Computed values

adsorbed CHC on the (10-11) surface of ruthenium, lateral cell area: 0.93 nm² by optB88-vdW//rev-vdW-DF2 -> mean formation energy per adsorbate (7.6 per nm², against CH4(g) and H2(g)) 2.06 eV, mean formation energy per adsorbate (8.6 per nm², against CH4(g) and H2(g)) 2.42 eV, mean formation energy per adsorbate (9.7 per nm², against CH4(g) and H2(g)) 2.67 eV
an N dangling bond (backed by three Ga) near the interface of SiO2 on the polar faces of GaN, 1.0 Å into the GaN from interface 2, the N face, (000-1), of GaN against SiO2, total charge 0, reaction: among the atoms of N-H + H′2, a step that breaks H-H and forms N-H and Si-H by r2SCAN+rVV10 (remark: one path at one site in one model; a more direct path may be much lower; not checked against measurements) -> energy of the transition state relative to the neutral passivated site alone and H2 in the gas 2.17 eV
OH-terminated amorphous SiO2 (4.1 OH nm⁻²), reaction [C4H7O2]* + HfCp(NMe2)3 → NMe2* + [C4H7O2]Hf(C5H5)(NMe2)2 (HfCp(NMe2)3 = (cyclopentadienyl)tris(dimethylamido)hafnium) at a full inhibitor layer of butanoic acid (bound by nPrCOOH + OH* → C4H7O2* + H2O; 3.4 per nm²), less one molecule per cell,, slab cell with a surface area of 1.45 nm² by r2SCAN+rVV10 (remark: not checked against measurements; a higher saddle may lie on the way; an unconfirmed saddle; one patch of a glass that a learned potential made; the slab has a lower form) -> transition-state energy (relative to the separated reactants) 0.47 eV, activation barrier (from the adsorbed state) 1.68 eV
Mg/Ti co-substituted wurtzite AlN with cation-site fractions of 8.33% Mg and 8.33% Ti, (0001) film, in-plane biaxial strain 0%, a single quasi-random Al40Mg4Ti4N48 configuration by r2SCAN+rVV10 -> volume per cation site 21.35 Å³, c/a ratio 1.582, mean internal parameter u 0.3849, mean in-plane stress (positive if tensile) 0.0 GPa
polar Pca2₁ ZrO2 containing B on 6.25% of cation sites together with compensating O-site vacancies on 1.56% of O sites, 0 GPa, Zr30B2O63 quasirandom supercell, single configuration by HSE06 on r2SCAN+rVV10 geometries (remark: not checked against measurements) -> calculated band gap (counting any defect levels) 5.24 eV
AlHCl/Cu(111) adsorption system by RPBE//rev-vdW-DF2 (remark: the same calculation in rev-vdW-DF2 missed its lab check) -> formation energy (against Al(s) and HCl(g)) -1.25 eV
dissociative electron attachment to gas-phase InCl2(OSiH3) producing InCl2⁻ and SiH3O by PBE0-D3(BJ)//ωB97X-D3(BJ) (remark: not checked against measurements) -> thermochemical threshold energy at 0 K 0.24 eV
wurtzite GaN with Zn on 8.33% of the cation sites and Si on 8.33% of the cation sites, (0001) film at +2% biaxial strain, one quasi-random Ga40Zn4Si4N48 cell, single domain by r2SCAN+rVV10 -> clamped-ion piezoelectric constant e33 -0.78 C/m², internal-strain part of the piezoelectric constant e33 1.78 C/m², clamped-ion elastic constant C33 440 GPa
amorphous form of InGaZnO4, O atom (bonded to 3 In and 1 Zn; 3.68 Å from the defect) at interstitial H (charge -1; as H on metal; nearest metals In at 1.9 Å, In at 2.2 Å, Ga at 2.6 Å, Ga at 2.6 Å and Zn at 2.8 Å) by r2SCAN meta-GGA (remark: such values missed their lab check; a learned potential made the glass; usually not the lowest form at this charge) -> quadrupole coupling C_Q of ¹⁷O 2.99 MHz, field-gradient asymmetry η 0.36
amorphous HfO2 with 6.7 OH per nm², (tert-butyl)(dimethylamino)dimethylsilane adsorbed, 1.19 nm² cell, gas at 10 Pa by transition-state theory on rev-vdW-DF2//r2SCAN+rVV10 (remark: not checked against measurements; one patch of a glass that a learned potential made) -> log10 of the equilibrium fractional coverage by the intact molecule, ignoring reactions (250 °C) -6.7
the aqueous cleavage of the Sn-O bond of Sn(OH)3-OSi(OH)3 (a cluster model of a silicate of Sn) by H3PO4, 3 further explicit waters, etchant at 1 mol/L, a path on which the metal first binds the new group by ωB97M-V/SMD//B3LYP-D4 (remark: this method missed its lab check; the vibrations don't confirm a saddle; includes the metal's uptake of water; the metal may hold too few waters; forms with a further bridge, which can be much lower, were left out) -> electronic energy of the third transition state relative to the separated reactants (Sn-O breaks) -99.6 kJ/mol
c-silicon, Zr_Si defect, uncharged defect, zirconium relaxed away from the ideal site by r2SCAN + T-matrix and Boltzmann transport (remark: this method missed its lab check; rough, as it's largely extrapolated to long waves) -> lattice thermal conductivity at 300 K (1e21 defects/cm³) 21.6 W/(m K)
aqueous oxidation of the Si-Si bond of SiH3-SiH3 (a cluster model of silicon) by H2O2 with F⁻, 1 mol dm⁻³ preassociated etchant, 3 further water molecules treated explicitly, oxidation in more than one elementary step by PBE0-D3(BJ)/SMD//B3LYP-D4 (remark: this method missed its lab check; the change with temperature is unreliable) -> log10 of the Eyring rate per bond in s⁻¹ (80 °C, 1 mol/L of preassociated etchant) -1.8
aqueous reaction H3PO4 + [BF2(OH)(OSiH3)]⁻ → [P(O)(OH)2(OBF2(OH))]⁻ + SiH3(OH), 1 mol dm⁻³ in pure water, undissociated forms, no explicit solvent by PBE0-D3(BJ)/SMD//B3LYP-D4 (remark: checked against only a few measurements) -> Gibbs energy of reaction at 25 °C -24.5 kJ/mol
zinc-blende CdTe in F-43m, vanadium (V, which isn't a vacancy) on Cd's site by DD-RSH-CAM (remark: this method missed its lab check on levels) -> zero phonon line (electron capture at charge +1) 1.51 eV, relaxation energy (electron capture at charge +1) 0.32 eV, mean phonon energy (electron capture at charge +1) 16 meV, lower bound on the Huang Rhys factor (electron capture at charge +1) 19.8, classical barrier to nonradiative capture (electron capture at charge +1) 1.10 eV, emission peak if radiative (electron capture at charge +1) 1.19 eV
a-In–Ga–Zn–O with cation ratio In:Ga:Zn = 2:1:1, Ga atom (bonded to 4 O; 3.26 Å from the defect) at an O vacancy holding two H (charge +2; as one H on metal and a hydroxyl; the missing O was bonded to 1 In, 1 Ga and 2 Zn; nearest metals In at 1.8 Å, Zn at 2.0 Å, Zn at 2.2 Å, Ga at 2.4 Å and Zn at 3.6 Å) by r2SCAN meta-GGA (remark: not checked against measurements; a learned potential made the glass; without the cell's charged background, about 0.2 eV higher per unit of positive charge; with the core hole its sign may differ) -> initial-state Ga 1s binding-energy shift (relative to its element's mean in the defect-free film) 0.24 eV, initial-state Ga 1s binding-energy shift (relative to the same atom without the defect) 0.34 eV
the reaction MoBr4* → MoBr3* + Br* on Mo(110) precovered with 8.0 N per nm², 1.12 nm² cell by harmonic transition-state theory on r2SCAN+rVV10//rev-vdW-DF2 (remark: the same calculation in rev-vdW-DF2 missed its lab check on clean surfaces' barriers; the layer rearranges into a higher form than its reference, and a lower one may exist; an adsorbed state may be short-lived; it may split as it lands; the saddle has no imaginary mode on a rigid slab) -> log10 of the forward rate constant in s⁻¹ (200 °C) 7.2, log10 of the forward rate constant in s⁻¹ (300 °C) 8.1, log10 of the forward rate constant in s⁻¹ (400 °C) 8.8
W(CH3)6* → W(CH3)5* + CH3* on Si-terminated tetragonal WSi2(112) by r2SCAN+rVV10//rev-vdW-DF2 (remark: this method puts whole depositions too far uphill) -> reaction energy (each species adsorbed separately) -2.24 eV
a-In–Ga–Zn–O with cation ratio In:Ga:Zn = 4:2:3, O atom (of a hydroxyl; neighbours Zn at 2.12 Å (which has 4 O), In at 2.22 Å (6 O), In at 2.38 Å (4 O); H at 0.975 Å; 0.98 Å from the defect) at interstitial H (charge -1; as a hydroxyl; nearest metals Zn at 2.7 Å, Ga at 2.7 Å, Zn at 2.7 Å, In at 2.8 Å and In at 3.0 Å) by r2SCAN meta-GGA (remark: such values missed their lab check; a learned potential made the glass; metals trap two of the electrons, and in HSE06 such forms are almost never as stable as charge +1; includes a lasting rearrangement of the glass) -> quadrupole coupling C_Q of ¹⁷O -5.48 MHz, field-gradient asymmetry η 0.59
silicon–vanadium neutral-atom pair in isolation, energy: CM frame, scattering: classical, potential: repulsive part, state: lowest found by scalar-relativistic CCSD(T) (remark: not checked against measurements) -> momentum-transfer cross section (at 100 eV) 3.09 Å², momentum-transfer cross section (at 300 eV) 1.82 Å², momentum-transfer cross section (at 1000 eV) 0.817 Å², momentum-transfer cross section (at 3000 eV) 0.365 Å²
monoclinic (P21/c) ZrO2 with Al on 6.25% of the cation sites and compensating vacancies on 1.56% of the O sites, clamped to the polar phase's (001) plane at +2% biaxial strain, in its own lowest orientation, one quasi-random Zr30Al2O63 cell by HSE06 on r2SCAN+rVV10 geometries (remark: not checked against measurements) -> calculated band gap (counting any defect levels) 5.28 eV
BAs in F-43m, Tl on B's site at the coherent twin boundary on (111), a rotation twin, charge 0 by r2SCAN (VASP) (remark: not checked against measurements) -> segregation energy (on the site nearest the fault plane, negative if bound) -0.194 eV, change in the fault energy per 1% of sites (of the B sites, estimated for a dilute random solution) -0.6 mJ/m²
amorphous Al2O3 with 7.2 OH per nm², Cl atom (no bond to the surface; accepting 3 H bonds from O) of reacted SiMe3Cl (split into C3H9Si (on O) and Cl (with no bond to the surface)), coverage 0.90 per nm² by PBEsol ΔSCF on r2SCAN+rVV10 geometries (remark: not checked against measurements; one small patch, and a learned potential made the glass; the surface is metastable, as it has a lower form; other products may be lower) -> core-level Cl 2p3/2 binding-energy shift (relative to Cl bonded to Si in gaseous SiMe3Cl) -2.10 eV
ZnTe in F-43m, Re on Zn's site by HSE06 hybrid DFT (remark: spin-orbit coupling matters here, and is left out; less sure for a partly filled d or f shell) -> transition level above valence band (+1/0) 0.97 eV, transition level below conduction band (+1/0) 1.36 eV
H_i defect in amorphous In-Ga-Zn oxide, cation ratio In:Ga:Zn = 5:1:3, N = 168 atoms, sample 5 by HSE06 (relaxed in HSE06) + transition-state theory with r2SCAN prefactors (remark: a learned potential made the glass; the activation energy is too high, to judge by measurements) -> activation energy of the defect's diffusivity (charge +1, 100 to 400 °C) 1.63 eV, log10 of the diffusivity's Arrhenius prefactor in cm²/s (charge +1, 100 to 400 °C) 0.0
hydroxylated monoclinic ZrO2(-111), with 4.5 bridging OH per nm², reaction O-H* + Mo(NtBu)2(NMe2)2 → O-Mo(NtBu)(NHtBu)(NMe2)2* (Mo(NtBu)2(NMe2)2 = bis(tert-butylimido)bis(dimethylamido)molybdenum), 1.33 nm² cell by r2SCAN+rVV10 (remark: the product is barely a minimum) -> length of the new H-N bond in the product 1.10 Å, length of the new Mo-O bond in the product 2.19 Å
ordered Hf0.5Zr0.5O2 in Pc, monoclinic, Y_Zr defect, polar o-phase, (001) planes stacked Hf/Zr/Hf/Zr, q = -1 by r2SCAN meta-GGA (remark: such values missed their lab check) -> initial-state O 1s binding-energy shift from the perfect crystal (one atom 3.5 Å from the defect's centre) -0.13 eV, initial-state O 1s binding-energy shift from the perfect crystal (one atom 3.6 Å from the defect's centre) -0.15 eV
Ni(acac)2 adsorbed on bare NiSi(010), in the setting Pnma, whose b is the shortest axis, non-dissociative adsorption, θ = 0.44 nm⁻² by rev-vdW-DF2 (remark: the thin slab distorts; the surface is metastable, as it has a lower form) -> shortest bond from adsorbate O to surface Si 1.74 Å
Si(SiH3)2(OH)-SiH3 + CH3CO3H reaction (aqueous Si-Si oxidation, cluster model of Si), 1 M etchant, +3 explicit H2O, multi-step oxidation by ωB97M-V/SMD//B3LYP-D4 (remark: this method missed its lab check; the change with temperature is unreliable) -> Gibbs energy barrier at 80 °C (largest rise from the reactants or any minimum reached first) 98.7 kJ/mol, log10 of the Eyring rate per bond in s⁻¹ (80 °C, 1 mol/L of etchant) -1.7
an O vacancy with added H near the interface of amorphous Al2O3 on amorphous InGa3Zn2O8, 5.2 Å into the amorphous Al2O3 from interface 1 by HISS (remark: one site in one model; not checked against measurements) -> binding energy (positive if bound) relative to a free H atom (charge +1 before and after) 4.04 eV
diamond (carbon), Na_C defect, defect conc. 1E20/cm³, zero charge, 3 unpaired e⁻ by PBEsol (partly with r2SCAN force constants) + T-matrix and Boltzmann transport (remark: the same calculation in r2SCAN missed its lab check; leaves out scattering by the defect's spin or reorientation; from a small supercell, whose images affect the defect strongly; rough, as a distortion around the defect is nearly unstable) -> mean phonon-defect scattering rate (4 THz) 22 ns⁻¹, mean phonon-defect scattering rate (6 THz) 39 ns⁻¹, mean phonon-defect scattering rate (8 THz) 20 ns⁻¹, mean phonon-defect scattering rate (12 THz) 56 ns⁻¹, mean phonon-defect scattering rate (16 THz) 130 ns⁻¹, mean phonon-defect scattering rate (24 THz) 120 ns⁻¹
gas-phase reaction MoO2F2 + SiH4 → MoO2HF + SiH3F by CCSD(T)//PBE0-D3(BJ) (remark: not checked against measurements) -> activation enthalpy at 298 K (one step, from separated reactants) 60.4 kJ/mol